Simulation summary

With SevenNet-l3i5 (machine-learned potential), we obtain for NiPtAl$_2$ in P4/mmm (+1.6% [001] uniaxial strain) (remark: doubtful: it relaxed to a cell whose proportions differ from the given one's by over 8%) an energy relative to the unstrained cell of 1.020 meV/atom and a uniaxial stress, positive in tension of 1.576 GPa.

With vdW-DF, we obtain for Ba2LaTaO6 in R-3 a theoretical smallest direct gap of 3.658 eV.

With sX-LDA, we obtain for GaB$_2$As$_2$Sb in P3m1 a theoretical band gap of 0.70 eV.

Calculations on scheelite-type YVO$_4$ (-3% equibiaxial strain in (100), other strain components zero) with rev-vdW-DF2 yield an energy relative to the unstrained cell of 24.09 meV/atom and a mean in-plane stress, positive in tension of -11.63 GPa.

Calculations on In3AlAs2Sb2 in Pmm2 with PET-OMat-S+D3(BJ) (machine-learned potential) yield a volume of 30.1 Å³ per atom.

With PBEsol, we obtain for AgIr$_7$ in P4/mmm ((110) biaxial strain, ε = -1%) (remark: without LO-TO splitting) a top optical phonon of 216 cm⁻¹.

Calculations on ScSb3Se4Te2 in Pm with rVV10 yield a lowest optical phonon at the zone centre (negative if imaginary) of 45.22 cm⁻¹.

With rigid-ion Morse (force field), we obtain for Zn$_8$Sn$_3$GeO$_{16}$ in Cm a shear modulus (Hill average) of 49.89 GPa, a Young's modulus (Hill average) of 133.0 GPa, a highest zone-centre vibration of the computed cell of 858.2 cm⁻¹, a Poisson's ratio (Hill average) of 0.333, a longitudinal speed of sound in a polycrystal of 5.537 km/s and a transverse speed of sound in a polycrystal of 2.771 km/s.

With r2SCAN, we obtain for Y$_2$ScInN$_4$ in Pmm2 (-3.6% [001] uniaxial strain) a lattice constant a of 3.376 Å, a lattice constant b of 4.846 Å, a lattice constant c of 6.414 Å, a density of 6.229 g/cm³, a mean distance to the nearest neighbour of 2.301 Å and a shortest distance from Y to its first shell of neighbours of 2.322 Å.

Calculations on Sb$_2$Al$_3$P$_5$ in I-4m2 (pressure: 3 GPa) with MACE-MPA-0 (machine-learned potential) yield a volume of 22.8 Å³ per atom.

With PBEsol on HSE06 bands + spin-orbit coupling, we obtain for AuInS2 in R-3m a hole mobility at 300 K (in the basal plane) of 21.26 cm²/(V s), a hole mobility at 300 K (along c) of 47.70 cm²/(V s), a hole mobility at 300 K (along the stress) of 47.70 cm²/(V s) and a hole mobility at 300 K (across the stress, on average) of 21.26 cm²/(V s).

Calculations on TaNb$_2$Se$_6$H$_3$ in Cm with rev-vdW-DF2 (remark: doubtful) yield a mean electron mass of 0.64 electron masses.

Calculations on RbInSe in Cmcm (-1% [010] uniaxial strain) with PBEsol yield a volume of 32.7 Å³ per atom.

Calculations on ordered Hf$_{0.5}$Ti$_{0.5}$O$_3$ in Pm with DD-r²SCANH yield a theoretical smallest direct gap of 4.889 eV.

Calculations on Ca$_2$IrH$_5$ in I4mm with SOGGA yield an energy of formation of -0.65 eV per atom.

Calculations on Ta$_3$Pd in Cmmm with PET-OMat-S (machine-learned potential) yield a bulk modulus of 193 GPa.